compound	symmetry	theory	result
HgTlAt	P4/nmm	r²SCAN+rVV10	electron density of states mass 0.37 m_e; effective density of conduction states at 300 K 5.7e+18 per cm³; distance to the next conduction band 0.00 eV; hole mass 0.48 m_e; hole density of states mass 1.2 m_e; effective density of valence states at 300 K 3.5e+19 per cm³
Sr2Cu12Zn5	R-3m	r2SCAN meta-GGA	colour CIELAB (L*) 88; colour CIELAB (a*) 3; colour CIELAB (b*) 8; colour CIELAB (C*) 9
CaHAsO₄·H₂O	Pbcn	r²SCAN+rVV10 shifted to the HSE06 gap	onset of direct absorption at 1 per μm 6.52 eV; calculated onset above band gap 0.24 eV; onset of direct absorption at 10 per μm 7.18 eV; direct absorption at 589 nm 0.00 per μm; efficiency of an ideal solar cell 0.5 μm thick by direct absorption 0.0 %
CsTcS₂O₈	P3̄	r2SCAN meta-GGA	field gradient Vzz (Cs) 4.90 ×10²¹ V/m²; field gradient's asymmetry (Cs) 0.09; quadrupole coupling size (Cs) 0.406 MHz; highest NQR line (Cs) 0.087 MHz; field gradient Vzz (Tc) 20.0 ×10²¹ V/m²; field gradient's asymmetry (Tc) 0.01
Li2ZrSnSe4	P2/m	r2SCAN meta-GGA	plasma frequency 1.02 eV; rms Fermi velocity 2.79 ×10⁵ m/s; resistivity times mean free path 141 ×10⁻¹⁶ Ω m²; lowest plasma frequency 0.54 eV; highest plasma frequency 1.20 eV; resistivity times mean free path along best axis 97.2 ×10⁻¹⁶ Ω m²
Ba₂SiAs₂	P2₁/c	r²SCAN+rVV10	calculated band gap 0.55 eV
cesium silver protactinium telluride Cs₂Ag₂PaTe₄	C2/m	r²SCAN+rVV10	field gradient Vzz (Cs) -4.70 ×10²¹ V/m²; field gradient's asymmetry (Cs) 0.09; quadrupole coupling size (Cs) 0.390 MHz; highest NQR line (Cs) 0.084 MHz; field gradient Vzz (Ag) 1.42 ×10²¹ V/m²; field gradient's asymmetry (Ag) 0.95
CaAgSi	Imm2	r2SCAN meta-GGA	field gradient Vzz (Ag) 17.8 ×10²¹ V/m²; field gradient's asymmetry (Ag) 0.12; field gradient Vzz (Si) 3.00 ×10²¹ V/m²; field gradient's asymmetry (Si) 0.03
ThIn	Pbcm	r2SCAN meta-GGA	permittivity at 633 nm (ε1) -5.2; permittivity at 633 nm (ε2) 28
potassium sodium copper arsenide K₄NaCuAs₂	P6₃/mmc	r²SCAN+SOC	valence spin splitting 0.00 meV; valence spin splitting coefficient α 0.00 eV Å; conduction spin splitting 0.00 meV; conduction spin splitting coefficient α 0.00 eV Å
manganese copper tin germanide Mn₂CuSnGe	Pmma	r2SCAN meta-GGA	states at Fermi level with spin-orbit coupling 0.40 per eV per atom
Rb4Y3ScTe8	R-3m	r²SCAN+rVV10	field gradient Vzz (Y) 0.64 ×10²¹ V/m²; field gradient's asymmetry (Y) 0.27; field gradient Vzz (Sc) -0.105 ×10²¹ V/m²; field gradient's asymmetry (Sc) 0.00; quadrupole coupling size (Sc) 0.561 MHz; highest NQR line (Sc) 0.120 MHz
strontium magnesium cadmium bromide SrMgCdBr₆	P3̄1c	r²SCAN+rVV10	hole mass (in the ab plane) 5.8 m_e; hole mass (along c) 4.2 m_e
CsRbTlSb	Imm2	r²SCAN shifted to the HSE06 gap+SOC	refractive index at long wavelengths 3.33; electronic permittivity 11.1; refractive index at 589 nm 2.68; birefringence at long wavelengths 1.171; birefringence at 589 nm 1.214; onset of direct absorption at 1 per μm 0.68 eV
ZrTeSeS	P21/m	HSE06 hybrid DFT	calculated band gap 0.23 eV
Zn₂Rb₂Si₈O₁₉	C2	r2SCAN meta-GGA	energy of formation -2.79 eV/atom
Pd-Pt-Au compound Pd₂Pt₄Au	C2/m	r2SCAN meta-GGA	volume 15.4 Å³/atom
C₁₆H₂₀Br₄CdN₆O₈	P1̄	r²SCAN+rVV10	energy above hull 267 meV/atom; cohesive energy 4.54 eV/atom; density 2.35 g/cm³
NpTl₃Sb₂Te₆	C2/m	HSE06 hybrid DFT	calculated band gap 0.91 eV
RbNiPaS3	Cmcm	r²SCAN shifted to the HSE06 gap	refractive index at long wavelengths 2.78; electronic permittivity 7.73; refractive index at 589 nm 3.47; birefringence at long wavelengths 0.801; birefringence at 589 nm 1.456; onset of direct absorption at 1 per μm 1.58 eV
Ni8Ir2Ge	C2/m	r2SCAN meta-GGA	states at the Fermi level 1.09 per eV per atom
nickel iron protactinium oxide Ni₂FePaO₆	R3	r²SCAN+U	net moment 0.50 μB/atom
Tl2SrPuS4	P2/m	r²SCAN+rVV10	electrons per atom (filled shells, Tl 6s) 1.9; band centre from the valence band top (filled shells, Tl 6s) -4.42 eV; electrons per atom (filled shells, Tl 6p) 0.9; electrons per atom (filled shells, Pu 6d) 2.4; electrons per atom (filled shells, Pu 5f) 5.0; band centre from the valence band top (filled shells, Pu 5f) -1.67 eV
C₈H₇N₃	P2₁/c	r²SCAN+rVV10	electron mass (at 2° from a) 3.0 m_e; electron mass (along b) 4.7 m_e; electron mass (at 2° from the normal to the ab plane) 20 m_e